Computed values

| crystal | symmetry | theory | remark | alloy formation enthalpy from the P4/mmm parent compounds TiNb2Ru3 and TiNb2Ni3 [meV per atom] |
|---|---|---|---|---|
| TiNb2Ni2Ru | I4/mmm, #139 | HSE12s | doubtful: the cell and its end members may not have kept one structure | -15.57 |